compound  symmetry  system  theory  remark  result  experimental value
Al4SiCN4  R3m  -  r2SCAN  -  total magnetic moment per atom 0.0 μB/atom  -
KTi4GeO2Te2  P4/mmm  -  r2SCAN  -  volume per atom 20 Å³ per atom  -
GeB2O4  R-3  -  r2SCAN  -  volumetric mass density 3.50 g cm⁻³; signed distance to the hull of all other phases (positive above) 93 meV atom⁻¹; cohesive energy per atom 6.06 eV/atom  -
HfZr2C2  C2/c  -  r2SCAN  -  shear modulus G 116 GPa; Young's modulus (Y) 284 GPa  -
Y2Si3O3N4  P21  -  r2SCAN  -  K_0 170 GPa  -
LaGaSb2  Cmcm  -  r2SCAN+rVV10  -  volumetric mass density 6.69 g cm⁻³; signed distance to the hull of all other phases (positive above) 17 meV atom⁻¹; cohesive energy per atom 4.06 eV/atom; D(E_F) 0.25 per eV per atom  -
Pb2Pa2O7  Fd-3m  (111) surface  r2SCAN  perhaps lowered by a distortion  surface energy γ 1.3 J m⁻²  -
Be2GeSi5As4  Cm  -  r2SCAN  -  total magnetic moment per atom 0.0 μB/atom  -
Sr10GaGe5  I422  -  r2SCAN  -  volumetric mass density 4.07 g cm⁻³; cohesive energy per atom 3.12 eV/atom; D(E_F) 0.574 per eV per atom  -
Ti11SnO24  P-31m  -  r2SCAN  -  volumetric mass density 4.55 g cm⁻³; signed distance to the hull of all other phases (positive above) 48 meV atom⁻¹; cohesive energy per atom 6.57 eV/atom  -
Ag2BeSnS4  I-4  -  HSE06  -  calculated smallest direct gap 2.08 eV  -
In3SbS2  Pmn21  -  HSE06  -  calculated band-gap energy 0.0 eV  -
MnNi2CdSb2  I-42d  (101) surface  r2SCAN  -  surface energy γ 1.1 J m⁻²  -
B14As3P11  C2  -  HSE06 with spin-orbit coupling  -  calculated band-gap energy 1.9 eV  -
LaGd5Al6O18  P21/m  -  r2SCAN  -  E_f -3.6 eV/atom  -
InGaO3  R3m  -  r2SCAN  -  volumetric mass density 6.71 g cm⁻³; signed distance to the hull of all other phases (positive above) 13 meV atom⁻¹; cohesive energy per atom 4.71 eV/atom  -
HfTiAl2  I4/mmm  -  r2SCAN  -  largest atom-resolved magnetic moment 0.47 μB; net magnetization 0.00 T; abs(P(E_F)) 0.00 %; FM stabilisation energy against the most favourable competing order -9 meV per magnetic atom  -
V5B6  I41/amd  -  r2SCAN  -  total magnetic moment per atom 0.0 μB/atom  -
6R-tantalum disulfide  -  scheme: MBD-FI, parts: layers  HSE06+TS (on r2SCAN+rVV10's structures)  -  E_exf (HSE06+TS) 36.6 meV/Å^2  -
KPd3GeSi  P-6m2  -  r2SCAN  -  total magnetic moment per atom 0.0 μB/atom  -
BiCuS2  Pnma  -  r2SCAN+D4  -  area-weighted mean surface energy from the Wulff construction 0.47 J m⁻²; dominant facet family's share of the equilibrium crystal shape (ECS) area 26 %; equilibrium crystal shape (ECS) flatness 1.16; degree of elongation of the equilibrium particle shape 1.12; sphericity of the Wulff shape 0.93; energy of formation of a 5 nm nanocrystal -0.288 eV/atom  -
Li2CuZn  Fm-3m  -  r2SCAN  -  volumetric mass density 4.49 g cm⁻³; cohesive energy per atom 2.15 eV/atom; D(E_F) 0.31 per eV per atom  -
davemaoite (calcium metasilicate)  Pm-3m  -  PBEsol  -  volumetric mass density 4.24 g cm⁻³; signed distance to the hull of all other phases (positive above) 141 meV atom⁻¹  density 4.23 g/cm³ (perovskite, 298 K)
AlSiCN  P3m1  -  HSE06  -  calculated band-gap energy 4.4 eV  -
Cs2TiTeS2  Cmcm  (001) surface  r2SCAN  -  ionization energy 5.0 eV  -
ordered Mg0.125Cd0.875Te0.0625S0.9375  P4/mmm  -  r2SCAN  -  E_f -0.8 eV/atom  -
Ti2GeN  P63/mmc  -  r2SCAN  -  total magnetic moment per atom 0.0 μB/atom  -
Na2CaLa2V3O13  P21/m  -  r2SCAN+U  -  volume per atom 15 Å³ per atom  -
Zr7Sn15TaTcO48  P1  -  r2SCAN  the magnetic order is undecided  largest atom-resolved magnetic moment 2.46 μB; net magnetization 0.05 T; FM stabilisation energy against the most favourable competing order 0.0 meV per magnetic atom  -
Lu3Y4Pd4  I4/mmm  -  r2SCAN  -  total magnetic moment per atom 0.0 μB/atom  -
Ta3SiC2  P63/mmc  -  r2SCAN  -  E_f -0.6 eV/atom  -
Y4Sc3S8  C2/m  -  r2SCAN  -  volumetric mass density 3.94 g cm⁻³; signed distance to the hull of all other phases (positive above) 14 meV atom⁻¹; cohesive energy per atom 5.75 eV/atom; D(E_F) 0.38 per eV per atom  -